Calculated properties

Compound; Space group; System; Functional; Remark; Result
(0 0 1)-oriented Ag8Ge5Pt23 surface; C2, #5; -; RPBE; -; "O adsorption energy (RPBE) 2.38 eV; OOH adsorption energy (RPBE) 4.35 eV; RPBE adsorption energy difference ΔE_O − ΔE_OOH -1.98 eV"
(0 0 1)-oriented Ag8Ge surface; Cmcm, #63; -; RPBE; relaxed again to a volume 10% larger than its try's; "O adsorption energy (RPBE) 1.31 eV; OOH adsorption energy (RPBE) 3.74 eV; RPBE adsorption energy difference ΔE_O − ΔE_OOH -2.43 eV"
PdAgZn2; Fm-3m; (110) surface; RPBE; -; "O adsorption energy (RPBE) 0.81 eV; CO adsorption energy (RPBE) -0.58 eV; RPBE adsorption energy difference ΔE_O − ΔE_CO 1.39 eV"
Pd2Ag3Au4; Cm; (001) surface; RPBE; -; "O adsorption energy (RPBE) 2.52 eV; OOH adsorption energy (RPBE) 4.30 eV; RPBE adsorption energy difference ΔE_O − ΔE_OOH -1.78 eV"
(1 0 0)-oriented Ni4ScSn surface; F-43m, #216; -; RPBE; -; O adsorption energy (RPBE) -0.73 eV
YNiP; P63/mmc; (10-12) surface; RPBE; -; O adsorption energy (RPBE) -2.00 eV
(0001)-oriented Ac3Li2Rh7 surface; R-3m, #166; -; RPBE; -; O adsorption energy (RPBE) -0.66 eV
(11-20)-oriented BiSbTe3 surface; R3m, #160; -; RPBE; -; O adsorption energy (RPBE) 1.65 eV
(1 2 1)-oriented AuBiPd8 surface; P4/m, #83; -; RPBE; -; "O adsorption energy (RPBE) 1.43 eV; OH adsorption energy (RPBE) 0.86 eV; RPBE adsorption energy difference ΔE_O − ΔE_OH 0.57 eV"
(0 1 1)-oriented Cu2La3Rh2Zn4 surface; Immm, #71; -; RPBE; -; O adsorption energy (RPBE) -1.57 eV
(1 1 1)-oriented B2Ir2Lu surface; Fddd, #70; -; RPBE; -; O adsorption energy (RPBE) -1.49 eV
RhIr2Te6; P-1; (01-1) surface; RPBE; -; "O adsorption energy (RPBE) 1.79 eV; OH adsorption energy (RPBE) 0.93 eV; RPBE adsorption energy difference ΔE_O − ΔE_OH 0.86 eV"
(2 0 -1)-oriented IrTe2 surface; C2/m, #12; -; RPBE; -; O adsorption energy (RPBE) 1.39 eV